Formula & Symmetry & System & Theory & Remark & Result \\
\hline
NiAs-type SnPt & P63/mmc & sodium-on-tin substitution, on 1 of 16 sublattice sites & PBEsol & - & density of states N(E) averaged over approximately EF ± 0.4 eV 0.354 states/eV per atom \\
Sc4SbTe3 & I4/mmm & neutral scandium interstitial, calculated in a cell of 32 atoms & r²SCAN & - & density of states N(E) averaged over approximately EF ± 0.4 eV 0.703 states/eV per atom \\
IrBa & P63/mmc & neutral barium monovacancy, calculated in a cell of 32 atoms & r²SCAN & doubtful & density of states N(E) averaged over approximately EF ± 0.4 eV 0.603 states/eV per atom \\
Al2Ni6Y3 & Im-3m & zirconium-on-yttrium substitution, on 1 of 12 sublattice sites & r²SCAN & - & density of states N(E) averaged over approximately EF ± 0.4 eV 0.630 states/eV per atom \\
1T-HfTe2 & P-3m1 & neutral tellurium monovacancy, calculated in a cell of 27 atoms & rev-vdW-DF2 & - & density of states N(E) averaged over approximately EF ± 0.4 eV 0.422 states/eV per atom \\
Al4NiCo3 & P4/mmm & neutral oxygen in an interstitial position, calculated in a cell of 32 atoms & r²SCAN & - & density of states N(E) averaged over approximately EF ± 0.4 eV 0.360 states/eV per atom; spin polarization near the Fermi level 12.81 %; total spin moment ms of the cell 4.026 μB; largest single-site spin moment (m_max) 0.720 μB \\
Ti4Pd5Zn & P4/mmm & - & BEEF-vdW & - & density of states N(E) averaged over approximately EF ± 0.4 eV 1.059 states/eV per atom \\
GaPt5Mg & P4/mmm & indium-on-gallium substitution, on 1 of 4 sublattice sites & v2-sregTM & - & density of states N(E) averaged over approximately EF ± 0.4 eV 0.731 states/eV per atom \\